Computed values

C2Br6Se [No. 11], at 3 GPa / r²SCAN+D3(BJ) / computed energy band gap 1.0 eV
Cu2NiSiSe4 [Pmn21] / DFT-PBEsol / volume 20 Å³/atom
Cs2Ag2HfSe4 [No. 21] / DFT-r2SCAN / electron band mass 0.35 m₀
CrPt5P [P4/mmm], spins alternating (110) planes / r²SCAN-L (remark: doubtful: it includes the strain energy of another functional's geometry) / energy relative to the FM-initialized state 57.20 meV per Cr atom
Y5N [No. 166] / DFT-HSE06 / volume 27 Å³/atom
Hf2CrMn3 [No. 166], -1.2% biaxial strain in the (10-10) plane / PBEsol+DMFT / maximum PM-phase persistent d-shell moment 0.689 Bohr magnetons / instantaneous d-shell moment (maximum over sites) 2.126 Bohr magnetons / mass enhancement factor 1.621
Ta2Nb7 [No. 12], at 4 GPa / r²SCAN+rVV10 / electronic density of states near the Fermi level (within about 0.2 eV) 1.332 states/eV per atom
PtCoAl [C2/m] / EAM (force field) / compression modulus 187 GPa
NbWMo [No. 156], at 16 GPa / DFT (LDA) / electronic density of states near the Fermi level (within about 0.2 eV) 0.468 states/eV per atom / Fermi velocity averaged over the Fermi surface 8.513 10⁵ m/s
Ti3MnS6 [No. 148] / DFT-PBEsol / crystal density 4.002 g/cc / average nearest-neighbour interatomic distance 2.372 Å / lattice parameter a 5.784 Å / c 16.80 Å / mean bond length between the Mn site and its 6 nearest neighbours 2.353 Å
Mg5Lu [No. 123] / optPBE-vdW / R(589 nm) 80.15 % / real refractive index (589 nm) 1.648 / k (589 nm) 5.119 / real refractive index (193 nm) 0.316 / k (193 nm) 1.389
BaCeMn2O6 [P4/mmm] / DFT-PBEsol / net magnetic moment μ 0.8 μB per atom
body-centered cubic Nb, -0.8% biaxial strain in the (110) plane / DFT-PBEsol / R(589 nm) 56.23 % / k (589 nm) 3.362 / real refractive index (193 nm) 0.738 / k (193 nm) 2.764; vs observed: unstrained Nb (Im-3m): refractive index = 2.93 (at 551 nm)
Zn2LaBiO6 [No. 148] / DFT-HSE06 / volume 14 Å³/atom
Hf2V3Co [No. 166] / SCAN (remark: doubtful: it includes the strain energy of another functional's geometry) / formation energy per atom -0.2 eV atom⁻¹
PtNi3Si2 [P-6m2] / SCAN / electronic density of states near the Fermi level (within about 0.2 eV) 0.522 states/eV per atom